Computed values

At the rev-vdW-DF2 level, the band of the Hf-O stretch of O bonded to Hf and Ti (mixed with the Hf-O stretch of OH bonded to Hf; one mode per cell) at the reacting site after the step Hf-O-H* + Ti(OMe)4 → Hf-O-Ti(OMe)3* + MeOH (earlier: HfCl4 binds at O-H and loses Cl as HCl, then H2O replaces the grafted group's Cl with OH, releasing HCl (three times)) on α-cristobalite SiO₂(101) with a single-silanol density of 4.9 nm⁻² (lateral cell size 1.6 nm²) (remark: not checked against measurements; the product may have lower forms; less sure, as it couples to atoms that were held) shows an infrared intensity (per cell, field normal to the surface) of 21 km/mol.